At the LDA level, BaRh₂In (No. 166) shows a near-Fermi-level density of states (DOS, window half-width ≈ 0.2 eV) of 0.767 states/eV per atom and a ⟨vF⟩ of 3.512 10⁵ m/s.
At the HISS level, the (100) surface of Ba2Mg6In (C2/m) (5.3 Å film) shows a near-Fermi-level density of states (DOS, window half-width ≈ 0.2 eV) of 0.706 states/eV per atom.
According to PET-OMAD-S (machine-learned potential), GaAlSTe₂ (No. 9) has a bulk modulus B0 of 24 GPa.
According to r2SCAN+rVV10, a neutral Br vacancy in BaO6Br2 (C2/c) (36-atom cell) (remark: doubtful: it relaxed to a cell whose proportions differ from the given one's by over 8%) has a cell spin magnetic moment of 1 μ_B and a largest local spin magnetic moment μ_spin of 0.335 μ_B.
At the AM05 level, Co_{Ge} in Zr₃GeO₈ (No. 121) (substitution level 1/4) shows a cell spin magnetic moment of 5 μ_B and a largest local spin magnetic moment μ_spin of 3.054 μ_B.
According to PBEsol, the (010) surface of Tl5Cl3Br2 (C2/m) (4.4 Å film) has an E_vac − E_CBM of 2.15 eV.
According to PBEsol, Pd₆Al₅ (No. 12) has a near-Fermi-level density of states (DOS, window half-width ≈ 0.4 eV) of 0.388 states/eV per atom.
At the LDA level, P_{N} (site 3 of 8) in ordered In₀.₅Al₀.₅N (No. 6) (substitution level 1/16) shows a calculated widest band gap in the vicinity of the Fermi level of 1.036 eV and a calculated HOMO-LUMO energy gap ΔEHL of 1.036 eV. Experiment gives In0.5Al0.5N (alloy, wurtzite, P63mc) an optical gap of 2.56 eV (film, sputtered on sapphire, degenerate n-type 10^20-10^21 cm-3, Burstein-Moss shifted).
According to WC, Bi substituting for Mg (site 2 of 2) in Mg2ZnS3 (Cc) (1 in 12) has a cell spin magnetic moment of 1 μ_B and a largest local spin magnetic moment μ_spin of 0.239 μ_B.
At the PBEsol level, Ce substituting for Ta in Ta2O5 (Pmmn) (12.5% Ce) shows a ⟨d⟩ from the doped site to its 6 NNs of 2.361 Å and a relative change in volume per atom of -0.580 %.
According to r2SCAN, the (100) surface of CdZn₂SSe₂ (No. 119) (10.0 Å thick layer) has an E_vac − E_CBM of 3.89 eV.
According to PBEsol, neutral V_{B} (site 1 of 2) in Ba₂YB₂O₆Cl (No. 11) (periodic cell with 48 atoms) has a cell spin magnetic moment of 1 μ_B and a largest local spin magnetic moment μ_spin of 0.272 μ_B.